DFT results

Formula; Space group; System; Method; Remark; Result
ordered PbZr0.6Ti0.4O3; Cm; Mn at the Ti position; the study of a defect (r2SCAN, against HSE06's band edges); -; formation energy of the defect with the Fermi level at mid-gap, under growth conditions that favour it 0.22 eV
ordered Hf0.25Ti0.75C; Pm-3m; -; r2SCAN; -; enthalpy of formation -0.95 eV atom⁻¹
CCo2Si2Y2; C2/m; -; r2SCAN; -; enthalpy of formation -0.68 eV atom⁻¹
GeSSe; P2_1/c; -; an optimally tuned hybrid with spin-orbit coupling; -; theoretical electronic band gap 3.13 eV
LiMg3Zn; Cmcm; -; r2SCAN; -; enthalpy of formation -0.10 eV atom⁻¹
SnTe5; P2/m; (10-2) surface; r2SCAN+rVV10; perhaps lowered by a distortion; specific surface energy 0.29 J/m2
Hf2MoO6; P2_1/c; (011) surface; r2SCAN+rVV10; -; specific surface energy 1.49 J/m2
CdMg2Te3; Cmc2_1; -; r2SCAN; -; cell volume per atom 34.2 Å³/atom
takedaite (B2Ca3O6); -; neutral vacancy on the Ca sublattice; r2SCAN; -; total magnetic moment change ΔM upon vacancy formation 1.9 μ_B
BIn15Sb16; Cm; (041) surface; r2SCAN+rVV10; -; specific surface energy 0.48 J/m2
CrF4Sr; I4/mcm; -; r2SCAN+U; -; incompressibility 72 GPa
CuC3H2O4·H2O; Pmn2_1; -; r2SCAN+U+rVV10; -; cell volume per atom 10.3 Å³/atom
MgO6Y4; Cmcm; -; r2SCAN; -; net magnetization 0.00 Bohr magnetons per atom
Gd5O12Y3; I2_12_12_1; -; r2SCAN; the magnetic order is undecided; "maximum local moment m_max 6.85 μ_B; saturation magnetization 0.26 T; FM stabilisation energy against the most favourable competing order -4 meV per magnetic atom"
N4Sc3Zr2; C2/m; -; r2SCAN; -; net magnetization 0.00 Bohr magnetons per atom
In6MoO12; R-3; -; r2SCAN; without LO-TO splitting; maximum zone-center phonon frequency (no LO-TO splitting) 783 cm-1